First-principles data

SOGGA gives Lu substituting for Ta in β-TaNO (P21/c) (25% Lu) (remark: doubtful) a net spin moment of the cell of 0.394 μB and a largest spin moment on one atom of 0.114 μB.

DFT (PBEsol) gives a Sn atom occupying a Sc lattice site (Sn_Sc) (site 2 of 4) in Sc4Sr3O9 (R3) (substitution level 1/8) (remark: doubtful) a net spin moment of the cell of 0.125 μB and a largest spin moment on one atom of 0.023 μB.

r2SCAN meta-GGA predicts that a neutral Sn vacancy defect (Vac_Sn) (site 3 of 6) in Sn6GeSi5 (P3m1) (supercell size: 36 atoms) (remark: doubtful) has a net spin moment of the cell of 0.105 μB and a largest spin moment on one atom of 0.011 μB.

r2SCAN meta-GGA gives a Na atom occupying a Mg lattice site (Na_Mg) in wurtzite MgTe (substitution level 1/18) a net spin moment of the cell of 0.997 μB and a largest spin moment on one atom of 0.117 μB.

r2SCAN+rVV10 predicts that a Ni atom occupying a Cu lattice site (Ni_Cu) in CuSr2O2At (R-3m) (substitution level 1/4) has a net spin moment of the cell of 1 μB and a largest spin moment on one atom of 0.838 μB.

r2SCAN+D3(BJ)-ATM predicts that a neutral S vacancy defect (Vac_S) (site 2 of 5) in ordered Hf0.8Ti0.2S2 (P-3m1) (supercell size: 45 atoms) has a net spin moment of the cell of 1.976 μB and a largest spin moment on one atom of 0.537 μB.

r2SCAN0 predicts that an Ir atom occupying a Pt lattice site (Ir_Pt) in BiInPt2Ti2 (Fdd2) (substitution level 1/8) (remark: doubtful) has a net spin moment of the cell of 0.250 μB and a largest spin moment on one atom of 0.059 μB.

r2SCAN meta-GGA gives a W atom occupying a Sn lattice site (W_Sn) (site 2 of 2) in Sn2GeSiO8 (Imm2) (substitution level 1/8) (remark: doubtful) a net spin moment of the cell of 1.926 μB and a largest spin moment on one atom of 0.966 μB.